Simulation summary

AgFeCO6Se in R3 by r2SCAN+U => density 4.89 g/cc, energy above the convex hull of competing phases 43 meV per atom
GdKO2 in R-3m by r2SCAN+U ΔSCF, scaled to measurement => estimated E_abs (Ce³⁺, lowest 4f→5d) 2.33 eV